Q: What does optB88-vdW//rev-vdW-DF2 give for the reaction Ta((CH3)3CN)N* → TaN* + (CH3)3CN* on N-terminated ε-TaN(10-11) (remark: this method puts whole depositions too far uphill)?
A: The surface reaction energy ΔE, each adsorbate in its own cell is -0.24 eV.

Q: What does transition-state theory on HSE06-D3(BJ)//r2SCAN+rVV10 give for BCl3 adsorbed on amorphous Al2O3 with 7.2 OH per 100 Å² of surface (slab cell with a surface area of 1.11 nm²) (remark: not checked against measurements; includes a surface proton's move; one patch of a glass that a learned potential made; the slab has a lower form)?
A: The activation energy of non-dissociative desorption at 250 °C (Arrhenius) is 1.81 eV, the log10 of the molecular desorption rate constant in s⁻¹ at 150 °C is -4.4, the log10 of the molecular desorption rate constant in s⁻¹ at 250 °C is -0.2, the log10 of the molecular desorption rate constant in s⁻¹ at 350 °C is 2.6 and the log10 of the molecular desorption rate constant in s⁻¹ at 450 °C is 4.5.

Q: What does DFT-r2SCAN give for molecular O2 at an interstitial site in a-InGaZnO4 generated with a cooling rate of 3 K/ps (charge -2, as a peroxide ion, with O bonded to Zn at 1.95 Å, Zn at 2.25 Å, In at 2.44 Å, and O bonded to In at 2.21 Å, In at 2.34 Å, Zn at 2.38 Å) (remark: a learned potential made the glass)?
A: The O–O bond distance is 1.504 Å, the highest harmonic wavenumber of the defect with the host atoms frozen is 829 cm⁻¹ and the average Bader effective charge of the O in question is -0.71 e.

Task: estimate the r2SCAN+rVV10 result for layered hexagonal GaN doped with 8.33 cat% Gd, held flat (epitaxial constraint: wurtzite-phase (0001), biaxial strain 0%, single quasirandom configuration, Ga44Gd4N48).
Answer: cell volume per cation 23.35 Å3, c/a axial ratio 1.593 and mean in-plane stress (tensile positive) -15.8 GPa